First-principles data

HSE06@PBE run on N1 O2 Sr1 Ta1 (Ama2, orthorhombic) finished: calculated smallest direct gap = 2.483 eV; vs measured: N1 O2 Sr1 Ta1 (I4/mcm): optical gap = 2.1 eV (powder, diffuse reflectance onset)